Computed values

compound & symmetry & case & theory & remark & result \\
\hline
ordered ZnSn$_{0.5}$Ge$_{0.5}$P$_2$ & No. 82 & - & DD-r²SCANH with spin-orbit coupling & - & computed band gap 1.84 eV \\
RbBa$_2$HfO$_4$F & No. 140 & - & r²SCAN & - & atomic volume 19.0 Å³ per atom \\
CuAuAl$_2$O$_4$ & No. 187 & - & r²SCAN+U & - & atomic volume 10.6 Å³ per atom \\
chalcopyrite CdSiAs$_2$ & - & temperature: 300 & self-consistent phonons (a learned potential corrected by r²SCAN, on DFT's structure as the potential relaxed it when warm) & - & lowest static phonon frequency in the supercell at 300 K (SCPH, r2SCAN-corrected potential) 38 1/cm; static frequency of the softest cell-doubling mode at 300 K (SCPH, r2SCAN-corrected potential) 42 1/cm; static SCPH frequency of the lowest zone-center optical mode at 300 K using an r2SCAN-corrected MLIP 49 1/cm; SCPH static frequency of the lowest Γ-point optical mode (if polar) at 300 K with an r2SCAN-corrected MLIP 49 1/cm; vibrational anharmonicity σ at 300 K calculated by SCPH with an r2SCAN-corrected machine-learning force field 0.2; mean atomic volume at 300 K by SCPH with an r²SCAN-corrected machine-learned force field 24.12 Å³ per atom \\
ZnAl$_2$SiN$_4$ & No. 121 & - & HISS & - & computed E$_g$ (HISS) 5.24 eV; computed HISS minimum direct gap minus fundamental gap 0.24 eV \\
Magnéli phase Ti$_5$O$_9$ & - & - & HSE06, on the structure from r²SCAN+U, of the electrons alone, at long wavelengths & - & RI 2.634; birefringence magnitude 0.632 \\
MgGe$_4$Te$_5$ & No. 79 & - & r²SCAN+rVV10 & with spin-orbit coupling & energy relative to competing phases 51 meV atom⁻¹ \\
Sc$_4$RuGa$_3$ & No. 123 & - & r²SCAN & - & shear modulus 56 GPa; elastic modulus 141 GPa \\
ZrCuSiAs-type LaMnAsO & P4/nmm & - & r²SCAN & - & magnetic moment 0.00 μB per atom \\
Fe$_2$Ni & No. 71 & - & r²SCAN & - & ρ 8.16 g cm⁻³; energy relative to competing phases 38 meV atom⁻¹; cohesive energy E$_c$ 4.70 eV/atom; density of states at the Fermi energy 0.53 per eV per atom \\
InS$_2$ & No. 160 & - & rev-vdW-DF2 & - & E$_f$ -0.15 eV/atom \\
ZnInGaGeAs4 & I-4 & start: r²SCAN, carriers: electrons & G₀W₀@r²SCAN, with spin-orbit coupling where it matters, at 300 K & - & G0W0 electron density-of-states effective mass 0.05 mₑ \\
orthorhombic PbZrO$_3$ & - & treated as non-magnetic & HSE06 & - & E$_f$ -2.54 eV/atom \\
SnGeTe2 & P63mc & - & HSE06 with spin-orbit coupling & - & minimum direct gap minus fundamental gap from HSE06 with spin-orbit coupling 0.61 eV; HSE06 band gap reduction due to spin-orbit coupling 0.18 eV \\
Li$_6$LaSb$_3$(0001) & No. 166 & - & r²SCAN & - & surface energy per unit area 0.49 J/m2 \\
BiSnTe$_3$(0001) & No. 148 & - & r²SCAN+rVV10 & - & surface energy per unit area 0.15 J/m2 \\